Calculated properties

## sapphire (Al₂O₃), pair made of a chlorine-on-oxygen substitution and a lanthanum-on-aluminum substitution, charge +1, atom: Cl with 3 Al at 2.14 to 2.24 Å, 1 La at 2.66 Å and 7 O at 2.68 to 2.76 Å, part of the defect
r2SCAN ΔSCF results
remark: such values missed their lab check, which had only other elements
ΔEB(Cl 2p) relative to Cl_O (q = +1): -0.40 eV
Cl 2p BE shift due to initial-state effects, relative to the Cl-on-O defect at q = +1: -0.34 eV
final-state contribution to the Cl 2p core-level shift relative to Cl on the O site in charge state +1: -0.06 eV

## monoclinic ZrO2 (P21/c), F on O's site next to interstitial F, charge +1, spin 1/2, on the O site with 3 Zr at a mean 2.09 Å, about C1 symmetry, nucleus: O with 1 F at 2.09 Å and 3 Zr at 2.16 to 2.29 Å, with the most spin
r2SCAN on HSE06 geometries results
¹⁷O nuclear quadrupole coupling e²Qq/h: -11.5 MHz
Voronoi spin population of the atom: 0.729 electrons

## perovskite polymorph of GdScO₃, (111) film at 0% biaxial strain, space group Pnma, pseudocubic axes a ≤ b ≤ c
DFT-LDA results
remark: not checked against measurements; functionals give different space groups
cell length a: 3.867 angstrom
b-axis lattice constant: 3.942 angstrom
lattice constant c: 3.942 angstrom
V/f.u.: 60.09 Å3
mean bridging-anion bond angle between neighbouring octahedra: 141.3 °
maximum deviation of the cell angles from 90°: 1.1 °

## hexagonal Be (P6₃/mmc, hexagonal), in shear on (0001) along [1-100], other stresses relaxed
r2SCAN meta-GGA results
ε⊥ (normal to the slip plane) at shear strain γ = 14.9%: 1.6 %
ε⊥ (normal to the slip plane) at shear strain γ = 15.8%: 1.7 %
ε⊥ (normal to the slip plane) at shear strain γ = 17.5%: 1.9 %

## H-terminated 4H-SiC(0001̄) (one H per top C atom) after adsorption of 2.0 O per nm², reaction 1/2 O2(g) → O(surface), 0.98 nm² cell
HSE06//r2SCAN+rVV10 results
remark: r2SCAN+rVV10 missed its lab check on metals; a rebuilt layer, which a real surface needn't reach; on the hexagonally stacked one of this polytype's two terraces
mean energy of reaction for building up this coverage from zero: -1.97 eV
coverage-averaged reaction energy, 1.0 nm⁻² → this coverage: -2.37 eV

## cubic TiN (Fm3̄m, cubic), Pᵢ diffusion, at rest P takes a site of N and pushes that atom out, under 1 bar each of PH3 and H2, as if the solution stayed dilute and no compound formed
PBEsol + harmonic transition-state theory on rescaled r2SCAN geometries and vibrations results
remark: not checked against measurements; the small cell strains the interstitial, raising its energy; the small cell strains the saddle, raising its energy; a lower path may have been missed
base-10 logarithm of the permeability in atoms per meter per second at 100 °C: -110.4
base-10 logarithm of the permeability in atoms per meter per second at 400 °C: -50.8
base-10 logarithm of the permeability in atoms per meter per second at 800 °C: -23.1

## TiSi2 (Cmcm), free-standing 2.25 nm thick (010) film, 16 atomic layers, both faces Si-terminated and cut 1.99 Å above the next Ti layer
PBEsol on rescaled r2SCAN geometries results
remark: not checked against measurements
energy ΔE above the bulk crystal at T = 0 K with diamond-phase Si as the reservoir for atoms in excess of stoichiometry: 0.133 eV per atom
E_excess/A_nominal at 0 K (surplus atoms vs. diamond Si): 1.72 J/m^2

## hexagonal NbB₂ (P6/mmm, hexagonal), yttrium diffusing by the vacancy mechanism, on Nb's site, paired with a vacancy of Nb
r2SCAN meta-GGA results
QTAIM charge of Y in the ground-state configuration: 1.52 e
m_Y, lowest-energy state: 0 Bohr magnetons
ground-state relaxation volume: 1.8 Å3
shortest Y-B distance in the lowest-energy state: 2.49 angstrom
shortest Y-Nb distance in the lowest-energy state: 3.12 angstrom